Calculated properties

C40H24S2 in P-1 was studied in r2SCAN+rVV10, where its band-gap shift per unit pressure equals -150 meV/GPa, its computed volumetric deformation potential of the energy gap equals 1.74 eV, its computed volume deformation potential of the minimum direct band gap equals 1.74 eV and its bulk modulus B equals 11.6 GPa. Within DFT-r2SCAN, ordered Hf0.2Zr0.6Ti0.2 in Cmcm is found to have an average volume per atom of 22 Å³/atom. LiTl2LuBr6 in P21/c was studied in r2SCAN+rVV10, where its per-atom electron population of the occupied Tl(6s) states equals 2.0, its occupied Tl 6s band centre relative to the VBM equals -3.21 eV, its per-atom electron population of the occupied Tl(6p) states equals 0.8, its per-atom electron population of the occupied Lu(5d) states equals 1.8, its per-atom electron population of the occupied Lu(4f) states equals 14 and its occupied Lu 4f band centre relative to the VBM equals -3.81 eV. SiS2-type BeI2 was studied in r2SCAN+rVV10, where its energy separation ΔE to the next valence band equals 0.00 eV. Within DFT-r2SCAN, CaNiPt in Imma is found to have an electric field gradient V_zz at Ca of -0.50 ×10²¹ V/m², an EFG asymmetry (Ca) of 0.96, an absolute value of eQV_zz/h at the calcium nucleus of 0.497 MHz, a highest Ca NQR frequency of 0.096 MHz, an electric field gradient V_zz at Ni of -1.60 ×10²¹ V/m² and an EFG asymmetry (Ni) of 0.61. Within DFT-r2SCAN, TaVW14 in Cmmm is found to have a g(E_F) of 0.36 per eV per atom. Within DFT-r2SCAN, V4AlSiC2 in P-6m2 (remark: metallic, and in good metals electrons carry most of the heat) is found to have a Pugh ratio (K/G) of 1.48, a v_l of 8.60 km s⁻¹, a shear-wave speed c_s of 5.12 km s⁻¹, an average speed of sound of 5.67 km s⁻¹, a Debye characteristic temperature of 748 K and a minimum lattice thermal conductivity of 2.1 W/(m K). Within r2SCAN+U+rVV10 shifted to the HSE06 gap, ScCrI6 in P-31m is found to have a refractive index at 589 nm (E ⊥ c) of 2.64 and a n (E ∥ c, λ = 589 nm) of 2.82.